| Compound | Symmetry | Case | Functional | Remark | Result | experiment |
|---|---|---|---|---|---|---|
| rhombohedral Nb3N2 | R-3c, #167 | - | r²SCAN+rVV10 | - | volume 12.4 A^3/atom | - |
| Cu on InAs(001) | - | - | r²SCAN with HSE06 band edges | this method failed a lab check: a barrier's change between two contacts on one III–V crystal; this method failed a lab check: a barrier's change between two nitrides or other such compounds on Si or Ge | barrier height Φ_Bn -0.331 eV; barrier height Φ_Bp 0.580 eV | Cu on InAs: Schottky barrier for holes 0.38 eV ((110) face, 80 K, p-type, atomically clean or etched surface) |
| In3GaN4 | I-42m | - | derived from HSE06 and from an estimate of the branch point (r²SCAN) | - | shifted branch-point energy relative to the conduction band minimum 0.76 eV | - |
| NbW9 | R-3m | (10-14) surface | r2SCAN meta-GGA | - | γ_surf 3.79 J/m^2 | - |
| V2O5(001)/ZnCl2(100) | - | - | r²SCAN+rVV10 with HSE06 band edges | - | valence band offset (V2O5 relative to ZnCl2) -1.24 eV; conduction band offset (V2O5 relative to ZnCl2) -3.98 eV | - |
| rhombohedral Ta4Ca3O12 | R32, #155 | - | r2SCAN meta-GGA | - | calculated VBM–CBM gap 0.00 eV | - |
| Cr(110)/ZnTe(110) interface | - | - | r²SCAN+rVV10 | this method failed a lab check: work of separation | work of separation 1.85 J/m^2 | - |
| PbTe(100)/Gd2Ti2O7(100) interface | - | - | r²SCAN+rVV10 | - | work of separation 0.442 J/m^2; shortest nearest-neighbour distance across the interface 2.29 Å; interface dipole (ID) 0.140 eV | - |
| PtS2 on WS2 | - | - | HSE06 with r²SCAN's spin-orbit shift | - | calculated band gap of WS2 2.04 eV; calculated band gap of PtS2 2.62 eV | - |
| Fe(110) on Pb-ended PbTiO3(100) (tetragonal perovskite structure) | - | - | r²SCAN+rVV10 | this method failed a lab check: a work of adhesion's change between two substrates | work of separation 1.19 J/m^2; work of adhesion (capped at twice the metal surface energy) 1.19 J/m^2; equilibrium wetting angle θ_eq 125 degrees | - |
| monoclinic MoTe2(001)/Li2Te(111) interface | - | - | r²SCAN+rVV10 | this method failed a lab check: work of separation | work of separation 0.267 J/m^2 | - |
| hexagonal GaN(11-20)/Sr2Sn(100) | - | - | r²SCAN+rVV10 with HSE06 band edges | - | valence band offset (GaN relative to Sr2Sn) -2.09 eV; conduction band offset (GaN relative to Sr2Sn) 0.585 eV | - |